Simulation summary

## fluorine interstitial (F_i) in the vicinity of the Si(001)–SiO2 interface (structural model 2), 1.3 Å into the Si from interface 1, bonded to 2 Si at charge +1, bonded to 1 Si at charge -1
HISS results
remark: one site in one model; includes a wider rearrangement of the stack; its rebonding leaves an atom further out short of a bond; the defect moves or rebonds away from this site; its depth differs with its charge; the same calculation in HSE06 missed its lab check
+1/-1 CTL with respect to the VBM of Si: 0.80 eV